DFT results

With derived from the RPA on formation and cohesion (on r2SCAN's orbitals), we obtain for Cd₅TeSe₄ in I4̄m2 a RPA heat of formation per unit mass of 0.652 kJ/g.